Calculated properties

[ωB97M-V//ωB97X-D3(BJ)] gas-phase dissociation ZnMeF⁺ → ZnMe + F⁺ (remark: not checked against measurements): dissociation energy at 0 K = 12.27 eV
[ωB97M-V//ωB97X-D3(BJ)] gas-phase dissociation Cu(NHMe)⁻ → Cu + NHMe⁻ (remark: not checked against measurements): dissociation energy at 0 K = 2.43 eV
[ωB97M-V//ωB97X-D3(BJ)] rearranged SrH2⁺ → SrH⁺ + H (gas phase) (remark: not checked against measurements): dissociation energy at 0 K = 2.18 eV
[ωB97M-V//ωB97X-D3(BJ)] gas-phase reaction Co(SiH3)⁺ → Co + SiH3⁺ (remark: not checked against measurements): dissociation energy at 0 K = 2.94 eV